Computed values

monoclinic Al$_{3}$N$_{3}$PY (Cm) by SCAN -> m$_{e}$* 0.36 m0
orthorhombic CsO (Immm), Cl at the O position, sublattice concentration 1/16 by DFT (PBEsol) -> ΔE$_{sub}$ -0.38 eV
orthorhombic AuCuSn$_{2}$ (Imm2), (010) facet, t$_{film}$ = 10.5 Å by DFT (PBE) -> work function Φ 4.48 eV
Ni (Fm-3m), (110) surface, 8.6 Å film by DFT (PBEsol) -> work function Φ 4.69 eV [measured: work function = 5.04 eV (fcc, single crystal, (110) face, photoemission)]